Calculated properties

PBE0@PBE predicts that willemite-II Si3N4 (space group #220) (at a pressure of 12 GPa) has a calculated band gap Eg of 6.31 eV. Experiment gives Si3N4 (amorphous) at ambient pressure a band gap of 5.0 eV (stoichiometric).
HSE06@PBE gives trigonal ordered AlP0.5As0.5 (space group #156) a calculated band gap Eg of 2.28 eV.
HSE06@PBE gives SiC (space group Imm2) a calculated band gap Eg of 1.16 eV. When SiC (phase not stated) is measured, the band gap is 3.0 eV (indirect).
r2SCAN+rVV10 gives hexagonal SiSbAsO7 (space group #173) (at a pressure of 20 GPa) a calculated band gap Eg of 3.04 eV.
HSE06@PBE gives rhombohedral Zr3Si3N8 (space group #146) (-1.5% isotropic strain within the (0001) plane) a calculated band gap Eg of 3.93 eV.
DFT (LDA) gives KF (space group Fm-3m) (remark: doubtful) a calculated band gap Eg of 6.35 eV. Experiment gives it a band gap of 11.0 eV.
PW91 gives orthorhombic Cu3Pt2CoFe2 (space group #25) a calculated band gap Eg of 0.00 eV.
DFT-PBE predicts that tetragonal HfCrCN (space group #123) (lattice parameters set to TiHfCN values) has a calculated band gap Eg of 0.00 eV.